Compound, System, Functional, Remark, Shortest pseudocubic lattice parameter [Å], Intermediate pseudocubic lattice constant [Å], Longest pseudocubic lattice constant [Å]
monoclinic (P21/c) ZrO2 with Y on 6.25% of the cation sites and compensating vacancies on 1.56% of the O sites, "clamped to the polar phase's (001) plane at 0% biaxial strain, in its own lowest orientation, one quasi-random Zr30Y2O63 cell", r²SCAN+rVV10, not checked against measurements, 5.076, 5.281, 5.310
antipolar orthorhombic (Pbca) Hf0.5Zr0.5O2 with Al on 6.25% of the cation sites and compensating vacancies on 1.56% of the O sites, "clamped to the polar phase's (001) plane at -1% biaxial strain, in its own lowest orientation, one quasi-random Hf15Zr15Al2O63 cell", r2SCAN meta-GGA, not checked against measurements, 4.980, 5.089, 5.208